First-principles data

| Crystal | Theory | Remark | Result |
|---|---|---|---|
| junction between LaAl0.25Y0.75O3 and La0.5Bi0.5InO3 grown on La0.5Bi0.5InO3(001) | a dielectric-dependent hybrid + SOC | - | Ev(LaAl0.25Y0.75O3) - Ev(La0.5Bi0.5InO3) -0.609 eV; computed band gap Eg of LaAl0.25Y0.75O3 6.605 eV; computed band gap Eg of La0.5Bi0.5InO3 3.988 eV |
| Al0.0625Ga0.9375N/AlN on GaN(0001) | HSE06 + SOC | this method failed a lab check: barrier for holes | Ev(Al0.0625Ga0.9375N) - Ev(AlN) 0.453 eV |
| β-Al0.75In0.5Ga0.75O3/β-Al1.5In0.25Ga0.25O3 on β-Ga2O3(−201) | a dielectric-dependent hybrid + SOC | this method failed a lab check: barrier for holes | Ev(β-Al0.75In0.5Ga0.75O3) - Ev(β-Al1.5In0.25Ga0.25O3) 0.492 eV |
| junction between β-AlIn0.5Ga0.5O3 and β-Al0.5Ga1.5O3 grown on β-AlIn0.25Ga0.75O3(−201) | a dielectric-dependent hybrid + SOC | this method failed a lab check: barrier for holes | Ev(β-AlIn0.5Ga0.5O3) - Ev(β-Al0.5Ga1.5O3) 0.254 eV |